Calculated properties

When Ag2MgGeTe4 (space group I-42m) (temperature: 300) is calculated with r2SCAN, the lattice thermal conductivity in its best direction at 300 K by the Boltzmann equation in r2SCAN is 1.25 W/(m K), the mean lattice thermal conductivity with one isotope of each element at 300 K by the Boltzmann equation in r2SCAN is 1.14 W/(m K), the share of the heat-carrying phonons' scattering that is by four-phonon collisions at 300 K by the Boltzmann equation in r2SCAN is 25.7 %, the free path beyond which half of the heat is carried at 300 K by the Boltzmann equation in r2SCAN is 26.0 nm, the lattice thermal conductivity along a at 300 K by the Boltzmann equation in r2SCAN is 1.25 W/(m K) and the lattice thermal conductivity along b at 300 K by the Boltzmann equation in r2SCAN is 1.25 W/(m K). We ran r2SCAN with spin-orbit coupling on GaSbSe (space group P-3m1) and found that its inversion energy by r2SCAN (negative if inverted) is -0.12 eV. When bismuth monoselenide (space group I4/mmm) is calculated with rev-vdW-DF2, the magnetic moment is 0.00 μB/atom. We ran r2SCAN+rVV10 on the (1 0 0) LiAsSe2 surface (space group Cc) (remark: may be polar) and found that its surface energy is 0.29 J/m2. We ran the Bethe-Salpeter equation (on r2SCAN's bands) on Y2WO6 (space group P2/c) and found that its binding energy of the lowest singlet exciton by the Bethe-Salpeter equation is 1.253 eV, its height of the lowest singlet exciton above the lowest triplet is 365.1 meV, its best-polarised oscillator strength of the first bright exciton is 1.0 per nm³, its total oscillator strength of the first bright exciton is 0.35 per nm³, its separation of the lowest singlet from the first that isn't dark is 8 meV and its height of the first bright exciton above the lowest singlet is 319 meV. We ran r2SCAN+rVV10 on the potassium barium bismuth oxide K3Ba2Bi5O15 (space group R-3m) and found that its contrast of the reflectance between polarisations at 555 nm is 0 points. We ran r2SCAN on the (10-12) surface of Hf5Si3B (space group P63/mcm) and found that its surface energy is 2.16 J/m2. When AlHTe (space group Pbca) is calculated with HSE06+D3, the calculated band gap is 3.21 eV. We ran r2SCAN on the scandium hafnium carbide ScHf5C6 (space group P4/mmm) and found that its bulk modulus is 229 GPa. We ran r2SCAN+U on Mn3Fe5O12 (space group R-3) and found that its calculated band gap is 1.66 eV. When LiZr2RhIrCuSn2 (space group P-4m2) is calculated with Boltzmann equation in r2SCAN+rVV10, the share of the lattice thermal conductivity that is tunnelling between modes at 300 K by the Boltzmann equation in r2SCAN is 15.12 % and the mean width of the phonons, as a share of their frequency, at 300 K by the Boltzmann equation in r2SCAN is 4.56 %. When CuMgVO4(OH) (space group P212121) (temperature: 300) is calculated with r2SCAN, the share of the heat-carrying phonons' scattering that is by four-phonon collisions at 300 K by the Boltzmann equation in r2SCAN is 13.4 % and the free path beyond which half of the heat is carried at 300 K by the Boltzmann equation in r2SCAN is 6.9 nm. When Ba16GeO17 (space group P21/m) (gap: HSE06, wavelength: 589, thickness: 500) is calculated with r2SCAN+rVV10 with independent particles and HSE06's gap, where absorption reaches 1 per μm, the photon energy at which absorption reaches 1 per μm is 1.63 eV. When Sr3Ca2Pt4Zn2P6 (space group P-3m1) is calculated with r2SCAN, the volume is 20.8 Å³/atom. We ran r2SCAN+rVV10 on Ag2ZnGeTe4 (space group Pc) and found that its magnetic moment is 0.00 μB/atom. When the barium platinum germanide BaPt3Ge2 (space group P6/mmm) is calculated with r2SCAN, the shear modulus is 26 GPa and the Young's modulus is 72 GPa.